DFT results

[r2SCAN meta-GGA] NbGd3O4S3 in No. 33: per-atom electron population of the occupied O(2p) states = 4.8, occupied O 2p band centre relative to the VBM = -3.50 eV, per-atom electron population of the occupied S(3p) states = 4.7, occupied S 3p band centre relative to the VBM = -1.61 eV
[r2SCAN+U shifted to the HSE06 gap] Y2CoAlO6 (yttrium cobalt aluminum oxide) in No. 14: RI at 589 nm (close to the ab-plane normal) = 2.10, 589 nm refractive index along an indicatrix axis inclined at 9° to a = 2.13, n_b(589 nm) = 2.13
[r2SCAN meta-GGA] Ba7Cu3 in P63mc: NN Ba–Cu separation = 3.26 Å
[r2SCAN meta-GGA] NbAmMgCaO6 in No. 7: per-atom electron population of the occupied Am(6d) states = 1.2, occupied Am 6d band centre relative to the VBM = -4.53 eV, per-atom electron population of the occupied Am(5f) states = 6.2, occupied Am 5f band centre relative to the VBM = -0.76 eV, per-atom electron population of the occupied Nb(4d) states = 2.5, occupied Nb 4d band centre relative to the VBM = -5.35 eV
[r2SCAN meta-GGA] Gd6TcO12 (gadolinium technetium oxide) in No. 148: Tc atomic magnetic moment μ(Tc) = 0.57 Bohr magnetons
[r2SCAN meta-GGA] Fe2CaSrAs2F2 in No. 99: in-plane (ab) hole effective mass = 0.51 m_0
[r2SCAN+rVV10] Sr2ZnP2 (strontium zinc phosphide) in No. 36: bulk elastic modulus = 52 GPa
[r2SCAN+rVV10] C14H11ClN2O in No. 2: electron effective mass m_e* at 17° from the (001) normal = 2.1 m_0, electron effective mass along a direction 22° from [1−10] = 10 m_0, effective electron mass at 17° to the a direction = 36 m_0
[r2SCAN meta-GGA] Chevrel-phase Mo6TlSe8: C15 = -5.4 GPa
[r2SCAN + spin-orbit coupling] CdLiAsS4 in No. 82: spin splitting of the valence band = 0.00 meV, spin-orbit-induced spin splitting in the conduction band = 0.00 meV
[r2SCAN meta-GGA] GaSc4N2S in No. 187: ρλ along the worst axis = 174 ×10⁻¹⁶ Ω m²
[r2SCAN meta-GGA] intermetallic Fe4Al in No. 87: E_f = -0.09 eV atom⁻¹
[r2SCAN meta-GGA] intermetallic MoRu6Ga5 in No. 71: ⟨q_Bader⟩(Mo) = 0.96 e, ⟨q_Bader⟩(Ru) = -0.59 e, ⟨q_Bader⟩(Ga) = 0.52 e
[r2SCAN+rVV10] CsAuBr6 (cesium gold bromide) in No. 2: Br–Br nearest-neighbor distance = 2.43 Å, NN Au–Br separation = 2.45 Å, NN Cs–Br separation = 3.66 Å
[r2SCAN+U shifted to the HSE06 gap] EuNi2V2O8 (europium nickel vanadium oxide) in No. 148: refractive index for 589 nm light polarised normal to the c axis = 2.44, refractive index along the c axis at 589 nm = 2.20
[r2SCAN meta-GGA] PdAuGa3 in Immm: imaginary dielectric function ε_2 (interband only) at 0.5 eV = 104, imaginary dielectric function ε_2 (interband only) at 0.75 eV = 60, imaginary dielectric function ε_2 (interband only) at 1 eV = 56, imaginary dielectric function ε_2 (interband only) at 1.25 eV = 41, imaginary dielectric function ε_2 (interband only) at 1.5 eV = 32, imaginary dielectric function ε_2 (interband only) at 2 eV = 25
[r2SCAN meta-GGA] intermetallic Fe3Ir2Pd in No. 123: ⟨q_Bader⟩(Fe) = 0.74 e, ⟨q_Bader⟩(Ir) = -0.82 e, ⟨q_Bader⟩(Pd) = -0.59 e
[r2SCAN meta-GGA] intermetallic CaIn2Sn2 in No. 63: per-atom electron population of the occupied Sn(5p) states = 2.7, occupied Sn 5p band centre relative to E_F = -2.60 eV
[r2SCAN meta-GGA] MoRu3 in P-6m2: plasma frequency = 7.03 eV, √⟨v_F²⟩ = 5.22 ×10⁵ m/s, bulk resistivity × electron mean free path = 5.64 ×10⁻¹⁶ Ω m², lowest plasma frequency ω_p = 6.34 eV, highest plasma frequency ω_p in any direction = 7.35 eV, ρλ along the most favorable axis = 5.18 ×10⁻¹⁶ Ω m²
[r2SCAN meta-GGA] intermetallic TiTa5W4 in No. 123: total magnetic moment per atom = 0.00 μ_B/atom
[r2SCAN meta-GGA] intermetallic NbV2Pt in No. 40: NN Nb–V separation = 2.47 Å, V–V nearest-neighbor distance = 2.47 Å, NN V–Pt separation = 2.71 Å
[HSE06 hybrid DFT] argyrodite GaAg9Se6 in No. 198: theoretical band gap = 0.66 eV
[r2SCAN meta-GGA] intermetallic Sc4Ru2GaSn in No. 166: 3d-projected local density of states at the Fermi level per eV per scandium atom = 0.42, 4d-projected local density of states at the Fermi level per eV per ruthenium atom = 0.56, 4s-projected local density of states at the Fermi level per eV per gallium atom = 0.074, 4p-projected local density of states at the Fermi level per eV per gallium atom = 0.25, 5s-projected local density of states at the Fermi level per eV per tin atom = 0.043, 5p-projected local density of states at the Fermi level per eV per tin atom = 0.16
[r2SCAN+rVV10] RbNaCu2I4 (rubidium sodium copper iodide) in No. 23: E_f = -0.80 eV atom⁻¹
[r2SCAN meta-GGA] intermetallic La3Al in No. 59: imaginary dielectric function ε_2 (interband only) at 0.5 eV = 73, imaginary dielectric function ε_2 (interband only) at 0.75 eV = 55, imaginary dielectric function ε_2 (interband only) at 1 eV = 43, imaginary dielectric function ε_2 (interband only) at 1.25 eV = 43, imaginary dielectric function ε_2 (interband only) at 1.5 eV = 39, imaginary dielectric function ε_2 (interband only) at 2 eV = 29
[r2SCAN meta-GGA] intermetallic Ir2PdZn6 in No. 162: ⟨q_Bader⟩(Ir) = -0.84 e, ⟨q_Bader⟩(Pd) = -0.52 e, ⟨q_Bader⟩(Zn) = 0.37 e
[r2SCAN meta-GGA] Sr2TcO4 (strontium technetium oxide) in No. 139: average technetium spin moment with its induced spin polarisation included = 2.59 Bohr magnetons
[r2SCAN meta-GGA] intermetallic Ba3Pd8Ag in No. 160: per-atom electron population of the occupied Ba(5p) states = 5.9, occupied Ba 5p band centre relative to E_F = -13.21 eV, per-atom electron population of the occupied Pd(4d) states = 9.5, occupied Pd 4d band centre relative to E_F = -2.31 eV, per-atom electron population of the occupied Ag(4d) states = 9.9, occupied Ag 4d band centre relative to E_F = -4.39 eV
[r2SCAN meta-GGA] barium gallate (BaGa2O4) in No. 182: in-plane (ab) electron effective mass = 0.37 m_0, electron effective mass m_e* along the c direction = 0.44 m_0
[r2SCAN+rVV10] LiUSn2S5 (lithium uranium tin sulfide) in No. 36: ⟨q_Bader⟩(Li) = 0.88 e, ⟨q_Bader⟩(U) = 2.15 e, ⟨q_Bader⟩(Sn) = 1.08 e, ⟨q_Bader⟩(S) = -1.04 e
[r2SCAN+rVV10] ZrNbTe4 in P2/m: ⟨V_Bader⟩(Zr) = 14.8 Å^3, ⟨V_Bader⟩(Nb) = 15.9 Å^3, ⟨V_Bader⟩(Te) = 35.3 Å^3
[HSE06 hybrid DFT] LiInSe2 in R-3m: theoretical band gap = 1.61 eV [measured: LiInSe2 (orthorhombic, Pna21): band gap 2.86 eV (direct)]